Simulation summary

Formula & Case & Method & Remark & Adsorption energy E$_{ads}$ of the reactant (negative = exothermic) [eV] & E(separated products) − E(separated reactants) at the best site found [eV] \\
\hline
(101) face of α-cristobalite (SiO$_2$) bearing 4.9 single silanols (≡Si–OH) per square nanometre & reaction O-SiH2(NEt2)* + H2O2 → O-SiH2(OOH)* + HNEt2 (co-reactant's ligand exchange; following O-H* + SiH2(NEt2)2 → O-SiH2(NEt2)* + HNEt2; the grafted Si is bonded to one O of the surface), simulation cell of area 1.63 nm² & RPBE//r2SCAN+rVV10 & not checked against measurements & -0.30 & -0.78 \\